r2SCAN+rVV10 run on I-42m Cu2CdSnTe4(101)/P63/mmc molybdenum ditelluride (0001) interface finished: work of separation = 0.250 J/m², shortest distance across = 3.67 Å, interface dipole = 0.402 eV
r2SCAN+rVV10 with HSE06 band edges run on bismuth(01-12)/single-layer MoSi2N4 junction (remark: this method failed a lab check: a barrier's change between two contacts, against spectra) finished: electron barrier = 0.396 eV, hole barrier = 1.98 eV
r2SCAN+rVV10 run on rhodium ditelluride/single-layer molybdenum disulfide junction finished: unrelaxed work of separation = 0.335 J/m², spacing = 3.32 Å, work function of the contact = 5.16 eV, change of vacuum level on adding the sheet = -0.142 eV
r2SCAN+rVV10 with HSE06 band edges run on F-43m yttrium platinum antimonide (100)/P4/nmm thorium oxytelluride (001) finished: valence offset (film less substrate) = 1.29 eV, conduction offset (film less substrate) = 1.39 eV
r2SCAN+rVV10 run on P-3m1 CaMg2Sb2(0001)/Fd-3m germanium(111) interface finished: work of separation = 1.13 J/m², shortest distance across = 2.67 Å, interface dipole = -1.24 eV
r²SCAN run on Y5Ge3 (P63/mcm, No. 193), (10-11) surface finished: surface energy = 1.35 J/m²
r2SCAN+rVV10 with HSE06 band edges run on Fm-3m nickel(111) contact on R-3c calcium carbonate (0001) (remark: this method failed a lab check: a barrier's change between two metals on one substrate) finished: electron barrier = 3.85 eV, hole barrier = 3.29 eV
r2SCAN+rVV10 with HSE06 band edges run on Fd-3m Si(111) on R-3m RbErO2(0001), fit 2 (remark: 4f levels left out) finished: valence offset (film less substrate) = 0.198 eV, conduction offset (film less substrate) = -3.78 eV
HSE06 with spin–orbit coupling run on junction between indium arsenide and zinc telluride, pseudomorphic on ZnTe(110) finished: hole barrier from the first layer into the second = 0.122 eV, calculated first layer's gap = 0.298 eV, calculated second layer's gap = 1.99 eV
r2SCAN+rVV10 with HSE06 band edges run on PtSeTe/molybdenum ditelluride bilayer finished: electron barrier from the lower sheet into the upper = 0.0659 eV
r2SCAN+rVV10 run on C2/c lanthanum niobate (110)/R-3 TiNb3O6(11-20) interface finished: work of separation = 0.951 J/m², shortest distance across = 2.15 Å, interface dipole = -1.38 eV
r²SCAN run on a-HfO2/Hf3Ta interface (remark: a learned potential made the glass; this method failed a lab check: effective work function on HfO₂) finished: effective work function = 3.52 eV
r2SCAN+rVV10 run on Fm-3m titanium carbide (100)/Fm-3m ThGe(100) interface finished: work of separation = 2.35 J/m², shortest distance across = 2.07 Å, contact potential = 0.779 eV
r2SCAN+rVV10 with HSE06 band edges run on P-6m2 LiPd(10-10) on R-3m NaHF2(01-12) (remark: this method failed a lab check: a barrier's change between two metals on one substrate) finished: electron barrier = 3.11 eV, hole barrier = 6.30 eV
r2SCAN+rVV10 with HSE06 band edges run on Pnma calcium stannate (001)/P42/mnm tin dioxide (100) finished: valence offset (film less substrate) = -0.388 eV, conduction offset (film less substrate) = 0.967 eV
r2SCAN with HSE06 band edges run on gallium antimonide (100)–tantalum interface (remark: this method failed a lab check: a barrier's change between two contacts on one III–V crystal; this method failed a lab check: a barrier's change between two nitrides or other such compounds on Si or Ge) finished: electron barrier = 0.479 eV, hole barrier = 0.0581 eV